{"compound": "AlGaNAs", "space_group": "P1, no. 1", "system": "Cm ordering, 67% unlike pairs", "method": "AM05", "density of states within about 0.4 eV of the Fermi energy [states/eV per atom]": 0.131}
{"compound": "CaLuB₆C₆", "space_group": "R3m, no. 160", "method": "DFT-PBEsol", "remark": "doubtful", "density of states within about 0.4 eV of the Fermi energy [states/eV per atom]": 0.252}
{"compound": "Hf₂Si₄C₃Ge₃", "space_group": "P3m1, no. 156", "method": "PBE+SOC", "density of states within about 0.4 eV of the Fermi energy [states/eV per atom]": 0.131}
{"compound": "Ta₄NbCr₃C₄", "space_group": "Pm, no. 6", "system": "[001]–[010] shear strain: +5.4%", "method": "SCAN", "density of states within about 0.4 eV of the Fermi energy [states/eV per atom]": 0.521, "E_strain [meV per atom]": 18.33, "shearing stress [GPa]": 8.866}
{"compound": "B2 MnZn", "system": "-3.6% biaxial strain parallel to (001)", "method": "DFT-r2SCAN", "density of states within about 0.4 eV of the Fermi energy [states/eV per atom]": 0.395, "largest on-site spin moment [μ_B]": 3.813, "experiment": "unstrained Mn0.50Zn0.50 (alloy, β1, CsCl type, Pm-3m): ordered moment = 3.4 μB (for Mn, canted, total Mn moment, neutron diffraction)"}
{"compound": "Au₁₀CdSn", "space_group": "C2, no. 5", "system": "+1.5% biaxial strain parallel to (001)", "method": "rev-vdW-DF2", "density of states within about 0.4 eV of the Fermi energy [states/eV per atom]": 0.284}
{"compound": "MoTaS₃Se", "space_group": "P6̄m2, no. 187", "method": "DFT-PBE", "remark": "doubtful: the average over energy may be far from the value at the Fermi level itself, and can even change the other way", "density of states within about 0.4 eV of the Fermi energy [states/eV per atom]": 0.338}
{"compound": "FeCoPdNi", "space_group": "Pmm2, no. 25", "method": "DFT-PBEsol", "density of states within about 0.4 eV of the Fermi energy [states/eV per atom]": 0.866, "degree of spin polarisation around E_F [%]": -58.61, "largest on-site spin moment [μ_B]": 3.045}
{"compound": "TaWSe₄", "space_group": "C2/m, no. 12", "method": "PBE+D3(BJ)", "remark": "doubtful", "density of states within about 0.4 eV of the Fermi energy [states/eV per atom]": 0.450}
{"compound": "Ba₂LaFe₃O₉", "space_group": "P3̄m1, no. 164", "system": "-1% axial strain in the [112̄0] direction", "method": "DFT (LDA)", "density of states within about 0.4 eV of the Fermi energy [states/eV per atom]": 0.341, "degree of spin polarisation around E_F [%]": -48.86, "largest on-site spin moment [μ_B]": 2.585, "E_strain [meV per atom]": 1.097, "σ_uniaxial (tensile > 0) [GPa]": -2.924}
{"compound": "ZrTaNb4N6", "space_group": "P3m1", "system": "at 20 GPa", "method": "DFT (LDA)", "density of states within about 0.4 eV of the Fermi energy [states/eV per atom]": 0.415}
{"compound": "InAu₂As₂P", "space_group": "P3m1, no. 156", "method": "DFT-PBEsol", "density of states within about 0.4 eV of the Fermi energy [states/eV per atom]": 0.607}
{"compound": "Fe2PtPd", "space_group": "P4/mmm", "system": "spins ferromagnetic", "method": "DFT-PBE", "density of states within about 0.4 eV of the Fermi energy [states/eV per atom]": 0.758, "degree of spin polarisation around E_F [%]": -52.83, "largest on-site spin moment [μ_B]": 2.948}
{"compound": "ZrWSi₄", "space_group": "P2, no. 3", "method": "DFT-PBEsol", "density of states within about 0.4 eV of the Fermi energy [states/eV per atom]": 0.279}
{"compound": "WRu₃O₈", "space_group": "C2/m, no. 12", "system": "-3% biaxial strain parallel to (010)", "method": "DFT-PBEsol", "density of states within about 0.4 eV of the Fermi energy [states/eV per atom]": 0.638, "E_strain [meV per atom]": 8.863, "mean in-plane stress (negative in compression) [GPa]": -1.762}
{"compound": "ordered Sn₁.₅Ge₀.₅C", "space_group": "P3m1, no. 156", "system": "(0001) in-plane biaxial strain of -3.6%, no out-of-plane cell relaxation", "method": "DFT-PBE", "density of states within about 0.4 eV of the Fermi energy [states/eV per atom]": 0.249}
{"compound": "ordered NbW₀.₅Mo₀.₅S₄", "space_group": "Cm, no. 8", "method": "DFT (LDA)", "remark": "doubtful", "density of states within about 0.4 eV of the Fermi energy [states/eV per atom]": 0.432}
{"compound": "ordered Co₂Si₀.₇₅Ge₀.₂₅", "space_group": "Pm, no. 6", "system": "(001) in-plane biaxial strain of +1.5%, no out-of-plane cell relaxation", "method": "DFT-PBE", "density of states within about 0.4 eV of the Fermi energy [states/eV per atom]": 0.985, "degree of spin polarisation around E_F [%]": -20.33, "largest on-site spin moment [μ_B]": 0.693, "E_strain [meV per atom]": 6.764, "mean in-plane stress (negative in compression) [GPa]": 6.206}
{"compound": "ZrTiVN₃", "space_group": "P3̄m1, no. 164", "system": "P3̄m1 ordering, 0% unlike pairs", "method": "DFT-PBE", "density of states within about 0.4 eV of the Fermi energy [states/eV per atom]": 0.548, "energy per atom referenced to the P3m1 atomic arrangement [meV per atom]": 1.024}
{"compound": "CoNi3Si8", "space_group": "Cmmm", "system": "-1.5% uniaxial strain along [001]", "method": "vdW-DF", "density of states within about 0.4 eV of the Fermi energy [states/eV per atom]": 0.216}
{"compound": "ZnNi₂O₄", "space_group": "Fd3̄m, no. 227", "system": "FM state", "method": "DFT-PBEsol", "density of states within about 0.4 eV of the Fermi energy [states/eV per atom]": 0.560, "degree of spin polarisation around E_F [%]": 77.13, "largest on-site spin moment [μ_B]": 0.744}
{"compound": "MnS₂", "space_group": "Pa3̄, no. 205", "system": "-2.25% axial strain in the [111] direction", "method": "DFT-PBEsol", "density of states within about 0.4 eV of the Fermi energy [states/eV per atom]": 0.637, "degree of spin polarisation around E_F [%]": -94.31, "largest on-site spin moment [μ_B]": 1.124, "E_strain [meV per atom]": 4.587, "σ_uniaxial (tensile > 0) [GPa]": -4.606, "experiment": "unstrained MnS2 (pyrite, Pa-3): ordered moment = 5 μB (for Mn)"}
{"compound": "hexagonal Mg₂Ni", "space_group": "P6₂22, no. 180", "system": "(101̄0) in-plane biaxial strain of +1.5%, no out-of-plane cell relaxation", "method": "DFT-PBEsol", "density of states within about 0.4 eV of the Fermi energy [states/eV per atom]": 0.513, "E_strain [meV per atom]": 3.767, "mean in-plane stress (negative in compression) [GPa]": 2.386}
{"compound": "ordered MoVS₃.₅Se₀.₅", "space_group": "P3m1, no. 156", "method": "r2SCAN+rVV10", "density of states within about 0.4 eV of the Fermi energy [states/eV per atom]": 0.140, "degree of spin polarisation around E_F [%]": -32.09, "largest on-site spin moment [μ_B]": 0.977}